DFT results

* Sb (P4/mmm, No. 123): r²SCAN (remark: doubtful) average DOS within approximately ±0.4 eV of the Fermi level 0.536 states/eV per atom, ΔE (vs. Pm-3m phase) -8.52 meV per atom
* Sr2Cu3InO7 (Pmmm, No. 47), ε_[001] = -1%, uniaxial: PBE average DOS within approximately ±0.4 eV of the Fermi level 0.269 states/eV per atom, strain energy per atom 0.517 meV per atom, σ_uniaxial (tensile > 0) -1.383 GPa
* Nb2WTiO8 (Pm, No. 6), +1.6% (001) biaxial strain, out-of-plane dimension fixed: LDA average DOS within approximately ±0.4 eV of the Fermi level 0.494 states/eV per atom
* Hf2VN3 (Immm, No. 71), ferromagnetic (001) sheets with alternating magnetization: PBEsol average DOS within approximately ±0.4 eV of the Fermi level 0.489 states/eV per atom, largest local magnetic moment (spin contribution) 0.779 μB, total energy referenced to the ferromagnetically initialised calculation 25.14 meV per V atom
* RuCo3Si8 (Cmmm, No. 65): PBE average DOS within approximately ±0.4 eV of the Fermi level 0.420 states/eV per atom, Voigt–Reuss–Hill shear modulus 48.18 GPa, modulus of elasticity (Hill average) 132.5 GPa
* TiMoTe4 (P21/m, No. 11), +3% (001) biaxial strain, out-of-plane dimension fixed: LDA average DOS within approximately ±0.4 eV of the Fermi level 0.488 states/eV per atom, strain energy per atom 21.61 meV per atom, direction-averaged in-plane stress σ_ip (positive for tension) 4.291 GPa
* Ta3Nb2VN6 (P3, No. 143), +1.2% (0001) biaxial strain: PBE average DOS within approximately ±0.4 eV of the Fermi level 0.162 states/eV per atom, strain energy per atom 6.300 meV per atom, direction-averaged in-plane stress σ_ip (positive for tension) 7.407 GPa
* Zr2CN (P4/mmm, No. 123), under +1.2% shear between [110] and [001]: PBEsol average DOS within approximately ±0.4 eV of the Fermi level 0.258 states/eV per atom, strain energy per atom 0.886 meV per atom, shear stress σ_s 1.937 GPa
* W5Mo2C7 (Cm, No. 8), ε_[001] = +3.6%, uniaxial: PBE average DOS within approximately ±0.4 eV of the Fermi level 0.184 states/eV per atom, strain energy per atom 25.26 meV per atom, σ_uniaxial (tensile > 0) 20.93 GPa
* Rh2P (Pnma, No. 62): PBE (remark: doubtful) average DOS within approximately ±0.4 eV of the Fermi level 0.640 states/eV per atom
* Hf3Mo2WC3N3 (P31m, No. 157): PBEsol average DOS within approximately ±0.4 eV of the Fermi level 0.362 states/eV per atom
* Lu2CoAl8 (P4/mmm), at 12 GPa: PBE average DOS within approximately ±0.4 eV of the Fermi level 0.286 states/eV per atom
* CoNi3Si8 (Pmmm, No. 47), P = 5 GPa: r²SCAN (remark: doubtful) average DOS within approximately ±0.4 eV of the Fermi level 0.140 states/eV per atom
* PtPb4 (Ccce, No. 68): r²SCAN average DOS within approximately ±0.4 eV of the Fermi level 0.434 states/eV per atom
* RuCo3NiSi10 (Cm, No. 8), P = 8 GPa: vdW-DF-cx (remark: doubtful: the cells may differ in a second way, such as a distortion that only some of them made, so their differences needn't come from the stated change) average DOS within approximately ±0.4 eV of the Fermi level 0.276 states/eV per atom
* NbWSe4 (P-3m1, No. 164), -2.4% (0001) biaxial strain: rev-vdW-DF2 average DOS within approximately ±0.4 eV of the Fermi level 0.445 states/eV per atom, strain energy per atom 16.62 meV per atom, direction-averaged in-plane stress σ_ip (positive for tension) -5.272 GPa